Computed values

| Compound | Space group | Method | Result |
|---|---|---|---|
| AlAu3Cu4 | P4/mmm, no. 123 | r2SCAN meta-GGA | average volume of copper atoms by Bader partitioning 12.4 Å³; average volume of gold atoms by Bader partitioning 18.7 Å³; average volume of aluminum atoms by Bader partitioning 6.9 Å³ |
| NiAgTe4 | P2/m, no. 10 | r2SCAN+rVV10 | unscreened Drude plasma frequency ħω_p 4.59 eV; lowest principal unscreened plasma frequency 3.58 eV; ħω of the lowest plasmon 17.12 eV; −Re(ε)/Im(ε) at a wavelength of 633 nm 0.83; fraction of incident sunlight absorbed by an opaque specimen 29 %; luminous transmittance of a 10 nm thick film 24 % |
| C13H14O7 | C2/c, no. 15 | HSE06 hybrid DFT | calculated smallest direct band-gap energy E_g,dir 3.39 eV; calculated fundamental gap including spin–orbit effects 3.39 eV |
| CsSb2S4 | P-1 | r2SCAN+rVV10 | electron effective mass m* 0.58 m0 |
| PtAcI | P-3m1, no. 164 | r2SCAN+rVV10 | calculated bandgap energy 0.95 eV |
| Ni3GeP | Cm, no. 8 | r2SCAN meta-GGA | density of states at the Fermi energy 0.49 per eV per atom |
| Prussian blue analogue CdPdC6N6 | - | r2SCAN meta-GGA | cell volume per atom 23.6 Å³/atom |
| C14 MoBe2 | P63/mmc | r2SCAN meta-GGA | formation enthalpy -0.33 eV/atom |